Within r²SCAN molecular dynamics, one impact of a neutral 25 eV Ar atom on amorphous SiO2 with 4.1 Si-CH3 per nm² (incident along the normal, on a line that passes 1.54 Å from O 3.2 Å below the top and 1.40 Å from O 5.8 Å below the top, slab at 0 K, depths below the host's highest atom, negative above it) (remark: the total energy wasn't well conserved; one trajectory, not a mean; a learned potential made the glass) is found to have a kinetic energy of the projectile (at 36.7 fs) of 23.68 eV, a kinetic energy of the projectile (at 42.9 fs) of 20.81 eV, a kinetic energy of the projectile (at 72.2 fs) of 3.25 eV, a kinetic energy of the projectile (at 106.7 fs) of 1.03 eV, a kinetic energy of the projectile (at 243.2 fs) of 1.96 eV and a kinetic energy of the projectile (at 340.7 fs) of 1.94 eV.